Computed values

At the RPBE + a Boltzmann size-effect model level, orthorhombic Lu2Ni2In in Cmmm, orthorhombic (averaged over orientations, single crystal with fully diffuse surfaces, with the a axis shorter than b) (remark: not checked against measurements; its bulk resistivity comes from a calculation that missed its lab check) shows a square-wire resistivity at 295 K (5 nm wide) of 54.7 μΩ cm, a square-wire resistivity at 295 K (10 nm wide) of 36.4 μΩ cm, a square-wire resistivity at 295 K (20 nm wide) of 27.3 μΩ cm and a square-wire resistivity at 295 K (50 nm wide) of 22.1 μΩ cm.